Simulation summary

[r2SCAN meta-GGA] Ga3AlN4(0 1 0) in Cm, No. 8, 4.8 Å thick film: IP = 5.76 eV